DFT results

a-Ge10Si7Sb10Se73 (at.%) by a learned potential -> density ρ 4.136 g/cm^3, number density 31.51 atoms/nm³
a-Si0.93B0.07O0.52N0.96 by r2SCAN (remark: a learned potential made the glass) -> static dielectric constant 6.92
a-(HfO2)0.667(Lu2O3)0.333 by r2SCAN (remark: a learned potential made the glass) -> static dielectric constant 15.0
amorphous Si50B25P25 oxide by r2SCAN (remark: a learned potential made the glass) -> static dielectric constant 3.99
a-Ge20Te68Se12 (at.%) by r²SCAN with HSE06's shift (remark: a learned potential made the glass; this method failed a lab check: Tauc gap, between like materials) -> computed optical gap E_opt from Tauc extrapolation 0.768 eV
a-(Al2O3)0.305(HfO2)0.582(Sc2O3)0.078(Ta2O5)0.035 by r²SCAN with HSE06's shift (remark: a learned potential made the glass) -> computed optical gap E_opt from Tauc extrapolation 5.27 eV, n at 633 nm 1.955
a-Si64H36 (1.818 g/cm3) by r2SCAN (remark: a learned potential made the glass) -> static dielectric constant 9.15
a-(ZnO)0.596(SnO2)0.281(Ga2O3)0.084(In2O3)0.039 by r2SCAN (remark: a learned potential made the glass) -> static dielectric constant 14.7
amorphous Ta65Al35 oxide by r2SCAN (remark: a learned potential made the glass) -> static dielectric constant 15.0
amorphous As39Ge24Te19Se18 by r2SCAN (remark: a learned potential made the glass) -> static dielectric constant 18.1
a-In2O3–SnO2–Ga2O3 (40.6 mol% In2O3, 55.1 mol% SnO2, 4.3 mol% Ga2O3) by r²SCAN+rVV10 (remark: a learned potential made the glass) -> density ρ 6.688 g/cm^3, elastic modulus 115 GPa, mean cationic coordination number ⟨CN⟩ 5.65, average bond length 2.108 Å, E_form -1.79 eV per atom
a-(Al2O3)0.518(Y2O3)0.3(HfO2)0.182 by r²SCAN with HSE06's shift (remark: a learned potential made the glass) -> computed optical gap E_opt from Tauc extrapolation 5.91 eV, n at 633 nm 1.827